Simulation summary

We ran SCAN on GaAl2In2ScN6 (Cm, #8) (remark: doubtful: it includes the strain energy of another functional's geometry) and found that its mixing enthalpy with respect to Cm ScIn2Ga3N6 and Cm ScIn2Al3N6 is -5.773 meV/atom.